Compound; Symmetry; Functional; Result
CsTlGeTe5; I4/mcm; r²SCAN+rVV10; "number of electrons in occupied 5p states per Cs atom 6.0; band center ε_5p − E_VBM of occupied Cs states -8.82 eV; number of electrons in occupied 6s states per Tl atom 1.9; band center ε_6s − E_VBM of occupied Tl states -4.87 eV; number of electrons in occupied 6p states per Tl atom 1.2; number of electrons in occupied 4s states per Ge atom 1.4"
BaZnF6; R-3m; r²SCAN; "size of the Zn NMR quadrupolar coupling CQ 1.39 MHz; highest pure quadrupole resonance frequency of zinc 0.417 MHz; electric field gradient Vzz at F 21.2 ×10²¹ V/m²; F quadrupolar asymmetry parameter ηQ 0.18"